Computed values

Calculations on the removal of one surface atom as SiF2(g) on Si(111), with one OH on each top Si atom, after replacing 5.2 OH per nm² by F (1.15 nm² cell) with HSE06//r²SCAN+rVV10 (remark: not checked against measurements; an upper bound) yield an energy of removal at the most favourable site found, using surface ligands where any are needed of 5.17 eV.
Calculations on H loss from cyclo[C(CH₂CH₃)CH₂CH₂CH₂CH]* to the surface, giving cyclo[C(CH₂CH₃)CH₂CH₂CHCH]* + H*, on Co/Si-terminated CoSi₂(110) with optB88-vdW//rev-vdW-DF2 (remark: not checked against measurements) yield an energy change of the surface reaction, each species adsorbed on its own of 0.47 eV.
Calculations on a surface O atom (bonded to 3 Hf; 2.7 Å below the adsorbate-free surface's top heavy atom) beside intact adsorbed SiMe3(NMe2) on clean monoclinic HfO₂(001) surface (adsorbed at a surface density of 0.95 × 10¹⁴ per cm²) with PBEsol ΔSCF on r²SCAN+rVV10 geometries (remark: its lab check passed, but had no case like this; the surface is metastable, as it has a lower form; a bond of the surface opens) yield an O 1s core-level binding energy (CLBE, from the surface's pre-adsorption vacuum level, aligned to one measured peak) of 535.85 eV and an O 1s chemical shift referenced to the substrate's own O 1s line of -0.33 eV.
Calculations on an O atom (bonded to 1 In and 2 Ga; 3.90 Å from the defect) at interstitial H (charge +1; as a hydroxyl; nearest metals Ga at 2.2 Å, Ga at 2.4 Å, Ga at 2.7 Å, Ga at 2.7 Å and Ga at 2.8 Å) in amorphous In-Ga oxide (In:Ga = 1:2) with r²SCAN (remark: such values missed their lab check; a learned potential made the glass; includes a lasting rearrangement of the glass) yield an electric quadrupole coupling constant C_Q of the O-17 nucleus of 5.58 MHz and an asymmetry parameter η of the electric field gradient tensor of 0.49.
With ωB97X-D3(BJ), we obtain for the gas-phase insertion TaI5 + GeH2 → Ta(GeH2I)I4 a length of the reacting Ta–I bond in the first reactant of 2.61 Å, a Ta–I Mayer bond order in the first reactant (reacting bond) of 1.26 and a Ta partial charge in the first reactant (Hirshfeld scheme) of 0.34 e.
With r²SCAN+rVV10, we obtain for a surface O atom (bonded to H and Si, and to W of the adsorbate; donating an H bond to O; 0.1 Å below the adsorbate-free surface's top heavy atom) beside the adsorbed product of the step O-WCl3(OH)* + H2O → O-WCl2(OH)2* + HCl (earlier: WCl5 binds at O-H and loses Cl as HCl, then H2O replaces the grafted group's Cl with OH, releasing HCl) on α-cristobalite SiO₂(101) slab with single (Q3) silanols at a coverage of 4.9 nm⁻² (adsorbed at a surface density of 0.61 × 10¹⁴ per cm²) (remark: the product may have lower forms) an O–H bond length of 0.97 Å, an O–Si bond length of 1.68 Å, an oxygen–tungsten bond distance to the adsorbate of 2.34 Å and a length of the hydrogen bond donated to oxygen, measured between H and the acceptor of 2.27 Å.
Calculations on Fe_6 cluster adsorbed on Ti(0001) (lowest-energy structure found, unreacted with the surface) with GGA-PBEsol (remark: the same calculation in r2SCAN+rVV10 missed its lab check; includes a change of the slab's own moment; a larger cell may hold a lower, longer shape; the program warned about an electronic state; the slab's magnetism may be an artefact; its magnetic state differs between methods) yield a binding energy per atom relative to isolated adatoms (positive = bound) of 0.09 eV, an adatom detachment energy (one atom, final state an isolated adatom) of 0.15 eV, an E/atom above the bulk metal of 0.31 eV, a binding energy per atom relative to free atoms (positive = bound) of 5.35 eV and a reaction energy for dissociation into adsorbed fragments of 4 and 2 atoms of 0.44 eV.
Calculations on a struck Te lattice atom in antimony telluride (tetradymite structure, PKA bonded to 6 Sb, 140-atom supercell at 0 K, r2SCAN+rVV10 lattice constants, recoil direction [0.61 -1 0.39 -0.08], 37° off the nearest bond direction, impact parameter 1.6 Å to the Te atom 4.0 Å ahead, single trajectory at a PKA energy of 20.6 eV) with r²SCAN (remark: not checked against measurements) yield an E_stored (relaxed defect configuration) of 1.87 eV.
With GGA-PBEsol, we obtain for Cl at the symmetric Σ17 [001] tilt grain boundary with (530) boundary plane in bcc W (solute concentration at the boundary of 1 atom/0.88 nm²) (remark: only its sign in r2SCAN was checked against measurements) a ΔW_sep per solute atom (Rice-Wang), as-cleaved solute site, negative for embrittlement of -4.15 eV.
Calculations on a Ga atom (bonded to 4 O; 3.93 Å from the defect) at an O vacancy (charge +2; the missing O was bonded to 2 Ga and 1 Zn; nearest metals Ga at 1.9 Å, Zn at 2.1 Å, Ga at 2.6 Å, Ga at 3.4 Å and Ga at 3.4 Å) in a-In–Ga–Zn–O with cation ratio In:Ga:Zn = 1:4:1 with LAK on r²SCAN geometries (remark: such values missed their lab check; a learned potential made the glass; includes a lasting rearrangement of the glass) yield a NQCC C_Q for Ga-71 of 17.8 MHz.
Calculations on an O atom (bonded to 2 Si at 1.56 to 1.65 Å with an angle of 172°; 4.4 Å from the defect's centre; 4.6 Å into the amorphous SiO2 from the interface) at an O vacancy (charge -2; 2.0 Å into the amorphous SiO2 from the interface) in a stack of SiO₂-covered 4H-SiC(112̄0) with r²SCAN ΔSCF on HSE06 geometries (remark: atoms' shifts narrowly missed their lab check; one small model of the interface; its carriers may lie in a trap of the stack's own; the defect has rebonded away from its first site; not converged with the cell's size) yield an O 1s XPS peak shift toward higher binding energy from the average position inside the amorphous SiO₂ before the defect is introduced of -2.01 eV.
Calculations on a C atom (bonded to O and 3 C) of intact adsorbed tBuOH on uncovered (0001) face of ruthenium (adsorbed at a surface density of 0.99 × 10¹⁴ per cm²) with r²SCAN ΔSCF on r²SCAN+rVV10 geometries (remark: its lab check passed, but had no case like this) yield an E_B(C 1s) (E_F = 0, calibrated to one experimental line) of 286.86 eV.
Calculations on interstitial Ir in amorphous Na₂Si₂O₅ (charge state 0, ground-state site in each structural model, averaged over models) with r²SCAN (remark: this method missed its lab check; a learned potential made the glass) yield a first-neighbour distance of the Ir atom of 1.96 Å.
With HSE06 on r²SCAN+rVV10 geometries, we obtain for the polar Pca2₁ phase of Hf₀.₅Zr₀.₅O₂ with 12.5 cat.% Eu and compensating vacancies on 3.12% of O sites (fully relaxed, one Hf₁₄Zr₁₄Eu₄O₆₂ SQS, uniform shift-across (SA) switching path through Pbcm, O passing through the cation planes) (remark: 4f levels left out) a computed bandgap (at the transition state) of 4.8 eV.
With CCSD(T)//ωB97X-D3(BJ), we obtain for the reaction SeCl(NiPr₂)(g) + e⁻ → SeCl⁻(g) + NiPr₂(g) (remark: not checked against measurements) a thermodynamic threshold (T = 0 K) of -0.05 eV.
With DD-PBE0 on HSE06 geometries, we obtain for Cr incorporated on the Zr sublattice (CrZr) in monoclinic zirconia (space group P2₁/c, monoclinic) (charge 0, spin 1, about C1 symmetry, nucleus: Zr with 7 O at 2.06 to 2.28 Å, 3.27 Å from the atom with the most spin) (remark: hardly checked against measurements for such a metal; the isotropic part lacks core polarization) a b(⁹¹Zr) (axial hf coupling, A∥ = a + 2b) of -0.56 MHz.
With HISS, we obtain for N incorporated on the O sublattice (NO) in rutile germanium dioxide (net spin moment: 0 μB for charge +3, 1 μB for charge +2) (remark: it has rearranged away from the named sites; one charge is never the lowest (negative U); the same atoms are lower as another defect; a lower electronic state was found; one vibration describes it poorly; such barriers missed their lab check, and real ones can be far lower) a classical activation energy for hole capture at charge +2, from the CC diagram of 0.49 eV.
With r²SCAN+rVV10, we obtain for a short-circuited Pt(111)/wurtzite Al₀.₆₇Sc₀.₃₃N(0001)/Pt(111) capacitor (8 cation planes thick, ordered alloy with zigzag chains of the rarer cation, fcc Pt strained to fit the film, abrupt single-domain model, polarized from bottom to top, with one added H atom in the bottom electrode, one per 55 Å², neutral cell, planes counted from the interface that the polarization points away from) (remark: not checked against measurements) a local density of states at the Fermi energy in cation plane 7 of 0.0095 per eV per cation and a local density of states at the Fermi energy in cation plane 8 of 0.017 per eV per cation.
With r²SCAN ΔSCF on r²SCAN+rVV10 geometries, we obtain for a surface Zn atom (bonded to 3 O, and to O of the adsorbate; level with the adsorbate-free surface's top heavy atom) beside reacted acetic acid (split into C2H3O2 (on Zn) and H (on O)) on bare wurtzite ZnO(10-10) (coverage 0.75 per nm²) (remark: other products may be lower) a Zn 2p3/2 chemical shift referenced to the substrate's own Zn 2p3/2 line of 0.58 eV, a Zn 2p3/2 initial-state shift vs. the substrate line of 0.31 eV and a Zn 2p3/2 final-state shift vs. the substrate line of 0.27 eV.
Calculations on an ordered monolayer of the alkyne C14H26 (C-H* + R-C≡CH → C-CH=CHR*, R = dodecyl) on H-passivated diamond(111) surface, with every outermost C atom capped by one H with optB88-vdW on rev-vdW-DF2 geometries (remark: this kind of calculation missed its lab check) yield a most favourable monolayer density in terms of energy per molecule (of 3.65, 4.56 and 5.21) of 4.56 molecules/nm².
With r²SCAN, we obtain for 3C-SiC (space group F-43m) doped with 1.5×10²¹ cm⁻³ Mg occupying 3.12% of the Si sites (periodically repeated neutral dopants, lattice constants fixed at the undoped r2SCAN values, no SOC) (remark: not checked against measurements; its carriers are neither clearly free nor bound; the valence band edge is ill-defined) a computed E − E_VBM of the second-lowest minority-spin impurity band in the gap, band average of 0.52 eV, a computed bottom of the second-lowest minority-spin impurity band in the gap above the valence band edge of 0.45 eV, a computed upper edge of the second-lowest minority-spin in-gap impurity band relative to the VBM of 0.60 eV, an occupancy of the second-lowest minority-spin band of impurity states in the forbidden gap of 4 %, a localization on Mg of the next-to-lowest minority-spin impurity band in the gap of 5 % and a projected weight on the magnesium dopant's neighbours of the second-lowest minority-spin impurity band in the band gap of 43 %.
Calculations on the reaction Al(CH3)2Cl* → Al(CH3)2* + Cl* on Al-terminated Al3Ta(110) precovered with 8.6 Cl per nm² (1.4 nm² cell) with harmonic transition-state theory on r²SCAN+rVV10//rev-vdW-DF2 (remark: the same calculation in rev-vdW-DF2 missed its lab check on clean surfaces' barriers; the layer has a lower arrangement that the search missed; the surface itself rearranges; the layer rearranges into a higher form than its reference, and a lower one may exist; may include a further rebuilding of the surface; may be too fast, as any rise to the separated fragments isn't counted) yield a log10 of the reactive sticking probability at 300 °C, assuming no blocking by the layer of -21.3.
With rev-vdW-DF2, we obtain for the I-loss step SiClI* → SiCl* + I* on the ScSi(010) slab (Sc/Si-terminated, bulk cell edges c < a < b) (remark: this method missed its lab check) a forward activation barrier from the adsorbed reactant of 0.23 eV.
With LC-ωPBE-D3(BJ)/SMD//B3LYP-D4, we obtain for H₂O₂-mediated cleavage of the Ta–N bond in aqueous solution (O–O bond preserved, oxidised tantalum nitride surface modelled as a TaO(OH)₂-NHTaO(OH)₂ cluster) (1 M etchant, 3 more waters treated explicitly, bond from the metal to the incoming group forms first) (remark: this method missed its lab check; the metal has fewer neighbors than in many solids, so may react far more easily than its film; the metal may hold too few waters; ωB97M-V's barriers on metals are below measured ones; forms with a further bridge, which can be much lower, were left out) a Gibbs energy of activation at 25 °C taken as the largest increase from the reactants or any preceding minimum of 43.4 kJ/mol and a common logarithm of the transition-state theory (TST) rate per bond per second in 1 molar etchant at 25 °C of 5.2.
Calculations on Fe incorporated on the C sublattice (FeC) in ditungsten carbide (space group P3̄1m, trigonal) (lowest of the nonequivalent sites, elemental-reference or zero-vacancy-energy bounds for the rich limits, equilibrium with other compounds disregarded) with optB86b-vdW on r²SCAN geometries (remark: not checked against measurements) yield a Fe impurity formation energy in the W-rich limit, referenced to bulk Fe of 3.19 eV and a Fe impurity formation energy in the C-rich limit, referenced to bulk Fe of 3.34 eV.
With r²SCAN+rVV10, we obtain for the reaction Ga-O + HCl → Ga-Cl + H-O of one molecule with one Ga-O bond in amorphous InGaZnO₄ network (one representative site: d(Ga–O) = 1.84 Å, attacked Ga neighbors 4 O, leaving O neighbors 2 Ga + 1 Zn, ∠Ga–O–X = 115°, 122° from this bond) (remark: this method missed its lab check on reaction energies; a learned potential made the glass; other bonds change too; the search is unsure in glasses with a metal; the molecule falls apart with no barrier; the attacked bond doesn't fully break; includes a lasting rearrangement of the glass) a reaction energy ΔE referenced to the isolated molecule and the bare glass, negative if favorable of 0.99 eV.
With PBEsol on HSE06 geometries, we obtain for Ni incorporated on the Al sublattice (NiAl) in aluminum nitride (charge +1, spin 1, about C3v symmetry, nucleus: Ni with 4 N at 1.89 to 1.93 Å, part of the defect and with the most spin) (remark: transition-metal guests' couplings missed their lab check; may be spin-contaminated; the orbital term is left out, and may be large) a ⁶¹Ni anisotropic hyperfine interaction constant b (A_∥ = a + 2b) of 33.6 MHz.
Calculations on one Cl atom on free-standing monolayer h-BN with a six-atom hole (one ring) whose 6 rim atoms each carry one H (at the transition state for passing through) with r²SCAN+rVV10 yield an E_def(sheet) of 1.14 eV and a total m_spin of 1 μB.
Calculations on polar orthorhombic (Pca21) HfO2 with Ca on 6.25% of the cation sites and W on 6.25% of the cation sites (stress-free, one quasi-random Hf28Ca2W2O64 cell) with r²SCAN (remark: not checked against measurements) yield a B_VRH of 197 GPa and a VRH shear modulus of 107 GPa.
Calculations on a Mo atom (in Cl4Mo; bonded to 4 Cl, and to O and 2 Ir of the surface) of reacted MoCl5 (split into Cl4Mo (on Ir and O) and Cl (on Ir)) on Ir(111)-(2×2) with 0.25 ML of O in fcc sites (adsorbed at a surface density of 0.98 × 10¹⁴ per cm²) with PBEsol ΔSCF on r²SCAN+rVV10 geometries (remark: not checked against measurements; other products may be lower; less sure for a transition metal in a compound) yield a Mo 3d5/2 core-level shift vs. Mo bonded to 6 C in gaseous molybdenum hexacarbonyl (adsorbate-free surface work function added) of 0.18 eV.
With RPBE//r²SCAN+rVV10, we obtain for the reaction Zr(NEtMe)4 → Zr(NEtMe)3* + NEtMe* (dissociative adsorption) on bare TiN(100) (1.16 nm² cell) (remark: r2SCAN+rVV10 missed its lab check on barriers; a higher saddle may lie on the way; crowded by its periodic images; the saddle covers only a later part of the step; the saddle covers only part of the step) a reverse activation energy of 0.70 eV.
Calculations on an MFM capacitor at V = 0 (film: Pca21 Hf₀.₅Zr₀.₅O₂ (001), both electrodes: TiN (111) with Ti termination) (8 cation planes thick, ordered alloy, rock-salt TiN strained to fit the film, abrupt single-domain model, polarization counted from cubic fluorite, polarized from bottom to top, with one added H atom between cation planes 5 and 6 from the bottom, one per 79 Å², neutral cell, planes counted from the interface that the polarization points away from) with r²SCAN+rVV10 (remark: not checked against measurements; the film became distorted at an interface) yield a cation ⟨q_Bader⟩ in cation layer 1 of 2.21 e, a cation ⟨q_Bader⟩ in cation layer 2 of 2.67 e, a cation ⟨q_Bader⟩ in cation layer 3 of 2.67 e, a cation ⟨q_Bader⟩ in cation layer 4 of 2.67 e, a cation ⟨q_Bader⟩ in cation layer 5 of 2.66 e and a cation ⟨q_Bader⟩ in cation layer 6 of 2.64 e.